- Sc2HfS4 [Cmmm], neutral S vacancy (4-fold site), 28-atom cell: r2SCAN+SOC density of states within about 0.4 eV of the Fermi level 0.423 states/eV per atom
- HgSn3SbAs [P21/m], (100) surface, 8.7 Å film: r2SCAN work function 4.19 eV
- DyCuAs2 [P4/nmm]: HSE06 net moment 1.24 μB per atom
- Ti5Pt5Ge3Si2 [Cm], Pb substituting for Si (site 2 of 2), 1 in 6: HSE06 calculated widest gap near the Fermi level 1.639 eV, calculated gap between filled and empty levels 1.639 eV